Simulation summary

LiPbI₃ [Pm3̄m]
functional: GGA-PBEsol
directional harmonic mean hole mass ⟨1/mh*⟩⁻¹: 0.136 m_0